tetragonal Ga4Cr2Lu(301) surface in I4/mmm, #139 / r2SCAN meta-GGA / specific surface energy: 1.16 J m⁻²
cubic PdNb3(211) surface in Pm-3n, #223 / r2SCAN meta-GGA / specific surface energy: 2.39 J m⁻²
monoclinic GaMn2AgTe4(10-2) surface in C2, #5 / r2SCAN+rVV10 / specific surface energy: 0.55 J m⁻²
orthorhombic NbRuCa2O7(010) surface in Ima2, #46 / r2SCAN meta-GGA / specific surface energy: 1.56 J m⁻²